| formula | symmetry | case | theory | rigidity modulus [GPa] | tensile modulus [GPa] |
|---|---|---|---|---|---|
| RbTa(BO3)2 | R-3m | - | DFT-r2SCAN | 42 | 105 |
| Cl3HgRb | Pm-3m | - | r2SCAN+rVV10 | 13 | 34 |
| AsTeTi | Immm | - | DFT-r2SCAN | 69.7 | 165 |
| B6BeCr2 | P6/mmm | - | DFT-r2SCAN | 168.8 | 402 |
| LaOPZn | P4/nmm | - | DFT-r2SCAN | 45 | 113 |
| Ni3Zn | Pm-3m | - | DFT-r2SCAN | 77 | 203 |
| EuFe2Si2 | I4/mmm | - | DFT-r2SCAN | 60 | 150 |
| AlAuTi | P6_3/mmc | no spin | DFT-r2SCAN | 59 | 156 |
| Al2LiPt | Fm-3m | - | DFT-r2SCAN | 69 | 177 |
| LiSrScTe3 | Cmcm | - | r2SCAN+rVV10 | 21 | 55 |
| SbSc2 | P4/nmm | - | DFT-r2SCAN | 46.9 | 117 |
| Ge2Y | I4_1/amd | - | DFT-r2SCAN | 22 | 61 |